Computed values

Cu2Al2TeSeS2 (space group P1, triclinic)
functional: PBEsol
average electron effective mass: 0.18 m_0

Ba2ZnCd3Ge4 (space group C222)
functional: r²SCAN
crystallographic density D_x: 6.620 g cm⁻³
mean distance to the closest neighbouring atom: 2.829 Å
unit cell dimension a: 6.653 Å
unit-cell parameter b: 10.94 Å
c: 6.670 Å
average nearest-neighbor distance at the 4-coordinate Zn site: 2.696 Å

Be2Pb2P3Sb (space group C2, monoclinic)
functional: HSE06
remark: without LO-TO splitting
highest-frequency Γ mode without LO–TO splitting: 569 cm^-1

Mg2Sn4S5Se (space group Pmm2, orthorhombic)
functional: vdW-DF
hole effective mass m_h* harmonically averaged over directions: 0.259 m_0

ReFeB2 (space group Amm2, orthorhombic)
functional: PBEsol+DMFT
maximum dynamically screened moment of a d shell in the paramagnetic state: 1.015 μ_B
largest instantaneous d-electron local moment: 1.940 μ_B
quasiparticle mass enhancement: 2.181

Bi2STeCl2 (space group P3m1, trigonal), +1% [0001] uniaxial strain
functional: r2SCAN+D3(BJ)
lowest zone-center optical phonon frequency (negative if imaginary): 19.06 cm^-1

NbW2CN2 (space group Cm)
functional: r²SCAN
unit cell dimension a: 7.601 Å
unit-cell parameter b: 2.911 Å
c: 5.803 Å
crystallographic density D_x: 13.24 g cm⁻³
mean distance to the closest neighbouring atom: 2.174 Å
angle between the a and c axes of the conventional cell: 102.2 °

KNaCdSnS4 (space group I-4, tetragonal)
functional: PBEsol
average electron effective mass: 0.28 m_0

Sn4P7N (space group R3, rhombohedral)
functional: optB88-vdW
remark: doubtful: it includes the strain energy of another functional's geometry
SnN2–SnP2 mixing energy (Pa-3 endmembers as reference): 49.61 meV/atom

La3YS8 (space group P1, triclinic)
functional: r²SCAN
V/N: 25.7 Å^3/atom

ScTiFeRe3 (space group R3m, rhombohedral)
functional: MACE-MPA-0 (machine-learned potential)
speed of sound (shear waves, polycrystal): 2.651 km s⁻¹
Θ_D (elastic): 350.2 K

Hf2Si (space group I4/mcm, tetragonal)
functional: PET-OMAD-S (machine-learned potential)
lowest zone-center optical phonon frequency (negative if imaginary): 98.45 cm^-1